Computed values

- Mn5Au7 (No. 12): r2SCAN magnetic moment 1.82 μB/atom
- Sr2LiAgIn4Pb2 (No. 38): HSE06 density of states within about 0.2 eV of the Fermi energy 0.152 states/eV per atom